Crystal	Space group	Case	Theory	Remark	Substitution energy [eV]
MgTi2Nb	P4/mmm	Hf substituting for Ti, 1 in 16	DFT-r2SCAN	-	0.10
Ti2Ag	I4/mmm	As substituting for Ti, 1 in 18	SCAN+rVV10	doubtful: it includes the strain energy of another functional's geometry	-0.89